Calculated properties

Hf4AuGa [I422] by HSE06 => average volume per atom 20.3 A^3/atom
Li₆PO₅I [F-43m] by HSE06 => ΔEf -2.22 eV/atom
W₃MoSe₈ [P-6m2], on the lattice of W3MoS8 by r²SCAN+rVV10 (remark: without LO-TO splitting) => highest Γ-point phonon frequency 372 1/cm
chalcopyrite silver aluminum selenide by HSE06 (remark: doubtful: it includes the strain energy of another functional's geometry) => ΔEf -0.78 eV/atom
Ti₃Mn₂Fe [P4/mmm], +1.5% biaxial strain in the (001) plane by PBEsol => density of states N(E) averaged over approximately EF ± 0.2 eV 0.826 states/eV per atom, spin polarization near the Fermi level -37.74 %, largest on-site spin moment 0.796 μB, energy difference ΔE with respect to the unstrained lattice 6.505 meV atom⁻¹, average in-plane stress (σxx + σyy)/2 (tensile > 0) 5.534 GPa
Re₅S₆Se₄ [Cm] by rVV10 => density of states N(E) averaged over approximately EF ± 0.4 eV 0.429 states/eV per atom
SrThCl₆ [R-3] by r2SCAN (remark: doubtful) => mh* (harmonic average over directions) 3.857 m_e
Fe₄AlGaB₄ [C2/m] by PBEsol (remark: doubtful: it relaxed to a cell whose proportions differ from the given one's by over 8%) => average volume per atom 8.9 A^3/atom